At the MACE-MPA-0+D3(BJ) (machine-learned potential) level, Br2 Ge1 La2 in C2/m shows an atomic volume of 34.0 A^3/atom.
At the r²SCAN+rVV10 level, the lanthanum manganese ruthenium antimonide La<sub>3</sub>MnRu<sub>5</sub>Sb<sub>6</sub> in P2 (pair in the far arrangement) shows an average DOS within approximately ±0.4 eV of the Fermi level of 0.637 states/eV per atom, an electron spin polarization in an energy window around E<sub>F</sub> of -8.18 %, a total spin magnetic moment of the cell of 6.999 Bohr magnetons and a highest spin magnetic moment among all atomic sites of 3.937 Bohr magnetons.
At the DFT-HSE06 level, InNiBi in F-43m shows a calculated E<sub>g</sub> of 0.00 eV.
According to DFT-r2SCAN, a N dopant on a Si site (site 1 of 7) in tin silicide Sn<sub>3</sub>Si<sub>7</sub> in Imm2 (substitution level 1/21) has an average DOS within approximately ±0.4 eV of the Fermi level of 0.148 states/eV per atom.
According to DFT-HSE06, a Pb dopant on an Al site in 2H delafossite CuAlO<sub>2</sub> (x_Pb = 12.5%) has a calculated energy separation between the highest filled and lowest empty states of 0.000 eV.
At the optB88-vdW level, a (100) slab of gold antimonide Au<sub>8</sub>Sb in I4/mmm (d<sub>slab</sub> = 8.9 Å) shows a calculated E<sub>g</sub> of 0.00 eV.
At the DFT-r2SCAN level, a (010) slab of cadmium zinc telluride CdZn<sub>2</sub>Te<sub>3</sub> in Imm2 (d<sub>slab</sub> = 13.2 Å) shows a calculated minimum direct energy gap of 1.879 eV.
According to DFT-r2SCAN, Bi substituting for Te (next to 6 Li and 3 Na) in NaLiTe in P-62m (1 in 9) has an a-axis length of 7.463 angstrom, a c lattice constant of 4.621 angstrom, a mean dopant-site bond length (CN = 9) of 3.085 angstrom and a ΔV<sub>atom</sub>/V<sub>atom</sub> of 0.713 %.
At the DFT-HSE06 level, Cd substituting for Ga in La5Ga2 in C2/c (1 in 8) shows a substitution energy of 0.70 eV.
According to DFT-PBEsol, a (001) slab of A15 Fe in Pm-3n (d<sub>slab</sub> = 5.0 Å) has an average DOS within approximately ±0.2 eV of the Fermi level of 1.071 states/eV per atom, an electron spin polarization in an energy window around E<sub>F</sub> of -15.76 % and a highest spin magnetic moment among all atomic sites of 2.896 Bohr magnetons.
At the B1WC level, Mg3 S7 Se1 Zn5 in P3m1 shows a calculated largest spacing between adjacent energy levels near the Fermi level of 2.818 eV and a calculated energy separation between the highest filled and lowest empty states of 2.818 eV.
According to GFN1-xTB (tight binding), Ge9C in Cm has an average DOS within approximately ±0.4 eV of the Fermi level of 0.066 states/eV per atom.